First-principles data

| compound | symmetry | case | method | result |
|---|---|---|---|---|
| Mn2PtNi5 | Pbam | neutral Pt vacancy, 32-atom cell, from the pure elements | PBEsol | formation enthalpy 2.63 eV |
| TiTe4 | - | (110) surface slab, roughly 14 angstroms thick | LDA | calculated energy gap 0.00 eV |